| Crystal | Symmetry | System | Theory | Remark | Result |
|---|---|---|---|---|---|
| ScBiSe | P4/nmm | - | DFT (PBEsol) | - | density of states within about 0.2 eV of the Fermi level 0.452 states/eV per atom; shear modulus (Hill average) 34.63 GPa; Young's modulus (Hill average) 85.94 GPa; elastic constant C11 117.5 GPa; elastic constant C12 44.42 GPa; elastic constant C13 21.43 GPa |
| trigonal TiWP2 | P-3m1 | neutral titanium interstitial, 36-atom cell | DFT (PBEsol) | - | density of states within about 0.4 eV of the Fermi level 0.456 states/eV per atom |
| BaSi7P10 | P1 | Se substituting for P (site 3 of 10), 1 in 20 | DFT (LDA) | doubtful: it includes the strain energy of another functional's geometry | substitution energy 0.37 eV |
| Ca2ScSbO6 | Fm-3m | - | HSE06+BSE | - | refractive index at 589 nm with excitons 2.059 |
| orthorhombic Ta3WMo8 | Immm | (001) face, 14.3 Å film | SCAN+rVV10 | - | density of states within about 0.2 eV of the Fermi level 0.655 states/eV per atom |
| triclinic MgCu2Zn10 | P-1 | neutral missing copper atom, 26-atom cell, from the pure elements | r2SCAN+D3(BJ) | doubtful: it includes the strain energy of another functional's geometry | formation energy 0.79 eV |
| tetragonal Pt3NiAl4 | P4/mmm | neutral missing nickel atom, 32-atom cell, from the pure elements | hybrid DFT (HSE06) | doubtful: it includes the strain energy of another functional's geometry | formation energy 1.08 eV |
| orthorhombic HfSnZnN | Cmcm | - | DFT (r2SCAN) | - | density 8.349 g/cm³; mean distance to the nearest neighbour 2.214 Å; lattice constant a 3.246 Å; lattice constant b 21.61 Å; lattice constant c 4.270 Å; mean distance from Sn to its 4 nearest neighbours 2.790 Å |